Calculated properties

Ta3Mn7FeAl (P3m1) | SOGGA | formation energy per atom -0.3 eV/atom
monoclinic AlN2Y (#12) | PET-OMAD-S (machine-learned potential) | volume 12 Å³ per atom
trigonal MgMnO6Te (#149), 6 GPa | mTASK (remark: not the ground state) | net spin moment 0.3 μ_B/atom
trigonal Al3AsPSb (#156) | DFT-r2SCAN | theoretical density 3.541 g/cc | average nearest-neighbor distance 2.451 Å | length of lattice vector a 4.081 Å | c-axis length 40.13 Å | average Al-site bond length (4 nearest neighbors) 2.505 Å
tetragonal GdMn2Si2 (#139), (001) in-plane biaxial strain of +0.8% | optPBE-vdW | volume 16 Å³ per atom
orthorhombic cesium uranate (#65), under uniaxial strain of +3% in the [100] direction | DFT-HSE06 | length of lattice vector a 9.587 Å | cell parameter along the b axis 11.12 Å | c-axis length 3.572 Å | theoretical density 4.950 g/cc | average nearest-neighbor distance 2.292 Å | shortest Cs nearest-neighbour distance 2.985 Å [measured: unstrained Cs2UO4 (tetragonal, I4/mmm): density = 6.6 g/cm³ (298 K)]
tetragonal HfMn2Zn3 (#123) | DFT-HSE06 (remark: not the ground state) | elastic stiffness constant C13 71.27 GPa | elastic stiffness constant C33 99.32 GPa | elastic stiffness constant C44 83.07 GPa | maximum site-projected spin moment 4.356 Bohr magnetons | ν_H 0.274
Pd3Mg7 (Im-3m) | TM | calculated VBM–CBM gap 0.0 eV
orthorhombic MoS4Sn (#51) | DFT-PBEsol (remark: doubtful: the cell's symmetry or starting geometry may have kept it from a lower structure) | length of lattice vector a 10.54 Å | cell parameter along the b axis 3.366 Å | c-axis length 6.527 Å | theoretical density 4.916 g/cc | average nearest-neighbor distance 2.424 Å
Zr4MoN4 (I4/m) | PBEsol+DMFT | largest long-lived d-shell local moment in the paramagnetic state 0.123 Bohr magnetons | largest instantaneous d-shell magnetic moment 1.728 Bohr magnetons | quasiparticle mass renormalization 1.082
orthorhombic CuNbPd6 (#38) | PET-OMAD-S (machine-learned potential) | volume 14 Å³ per atom
hexagonal InO3V (#194), lattice fixed to that of VGaO3 | DFT-HSE06 | maximum site-projected spin moment 1.882 Bohr magnetons
orthorhombic Li2ScTe4Y (#65) | SevenNet-l3i5 (machine-learned potential) | volume 27 Å³ per atom
triclinic AsBiMnO5 (#2) | SCAN+rVV10 | net spin moment 0.0 μ_B/atom
hexagonal AsBHfTi (#186) | DFT-r2SCAN | formation energy per atom -0.9 eV/atom
rhombohedral CdMg3S3Te (#160) | N12 | volume 25 Å³ per atom
monoclinic GeHgLi2S3Se (#9) | DFT-r2SCAN | formation energy per atom -0.8 eV/atom
tetragonal O2SbSc2 (#139) | DFT-PBEsol | length of lattice vector a 3.605 Å | c-axis length 12.46 Å | theoretical density 4.996 g/cc | average nearest-neighbor distance 2.312 Å
CoCu8 (I4/mmm) | EAM (force field) (remark: without LO-TO splitting) | top zone-centre optical mode 246 cm-1
FeCu2Pt2Pd4 (Imm2) | DFT-PBEsol | mean density of states in a window of roughly ±0.2 eV centred on E_F 0.665 states/eV per atom | spin polarization near E_F -16.31 % | maximum site-projected spin moment 3.167 Bohr magnetons
trigonal Hg2MgTe3 (#164) | DFT-r2SCAN | volume 28 Å³ per atom
rhombohedral P4SbY5 (#166) | vdW-DF2 (remark: doubtful: it includes the strain energy of another functional's geometry) | formation energy per atom -1.6 eV/atom
tetragonal PbY2 (#129), lattice fixed to that of Y2Sb | DFT-HSE06 | compression modulus 72 GPa
NiAgF4 (C2/m), on the lattice of PdAgF4 | DFT-PBEsol | mean density of states in a window of roughly ±0.2 eV centred on E_F 0.300 states/eV per atom | maximum site-projected spin moment 0.781 Bohr magnetons
orthorhombic CoV11 (#71) | DFT-PBEsol | lowest ω_opt(Γ) (< 0 if imaginary) 144.4 cm-1
rhombohedral C3HfNbTa2 (#160) | DFT-r2SCAN | calculated VBM–CBM gap 0.0 eV
tetragonal Ba3Mn2S6 (#139), moments aligned ferromagnetically | BEEF-vdW (remark: doubtful: it includes the strain energy of another functional's geometry) | formation energy per atom -1.5 eV/atom
triclinic C2H8ClN5O (#2) | HSE06+D3(BJ) (remark: doubtful) | average electron effective mass 4.29 m0
monoclinic NbO4V (#11), [001]–[100] shear strain: +2.25% | AM05 | mean density of states in a window of roughly ±0.4 eV centred on E_F 0.351 states/eV per atom | spin polarization near E_F 64.50 % | maximum site-projected spin moment 1.505 Bohr magnetons
monoclinic C2Ge3Si (#8) | GFN1-xTB (tight binding) | compression modulus 110 GPa
magnesium chloride, 2D slab, in-plane ε_xx = ε_yy = +1% | GW (G0W0 from r²SCAN) (remark: doubtful) | calculated direct gap E_g,dir 10.02 eV
rhombohedral HgS2Zn (#160) | AM05 | formation energy per atom -0.4 eV/atom